We ran PBEsol on a (10-10) film of Mn2AlO6 (about 8 Å thick (on the ordered crystal's own axes), with Fe for the outermost Mn) and found that its work function Φ is 6.31 eV.
When the (100) surface of Ti3TaW4 (Cmm2) (7.9 Å film) is calculated with HSE06, the work function Φ is 3.81 eV.
We ran r²SCAN on the YCo2Ge2(100) surface (I4/mmm) (7.8 Å film) and found that its work function Φ is 4.42 eV.
When the Ta2NbC3(10-10) surface (P-3m1) (10.9 Å film) is calculated with HSE06, the work function Φ is 4.22 eV.
We ran PBEsol on the CaMnIrGe2(100) surface (I-4m2) (8.0 Å film) and found that its work function Φ is 3.89 eV.
We ran PBEsol on the (110) surface of CoNiSi (Pnma) (5.9 Å film) and found that its work function Φ is 4.94 eV.
When the (11-20) surface of Zn3Al (R-3m) (5.6 Å film) is calculated with LDA, the work function Φ is 4.13 eV.
When the (10-10) surface of Ta2NbP3 (R32) (4.9 Å film) is calculated with r2SCAN+SOC, the work function Φ is 4.39 eV.